Calculated properties

Formula  Space group  Case  Method  Remark  Formation enthalpy [eV]
Hf₄CrN₅  R-3m, No. 166  neutral chromium-site vacancy, 40-atom supercell, referenced to the pure elements  PET-OMat-S (machine-learned potential)  -  -0.2
Sr₂ZnGa₄Al₃  P-4m2, No. 115  neutral gallium-site vacancy (site 3 of 3), 30-atom supercell, referenced to the pure elements  WC  doubtful: it includes the strain energy of another functional's geometry  1.7
Ba2Pd6SnP  R-3m  neutral Pd vacancy, 30-atom cell, from the pure elements  PET-OMAD-S (machine-learned potential)  -  1.1
La₂Pd₃TiGe₄  P-4m2, No. 115  neutral antisite palladium on the germanium sublattice (site 1 of 3), 30-atom supercell, referenced to the pure elements  MS1  doubtful: it includes the strain energy of another functional's geometry  0.7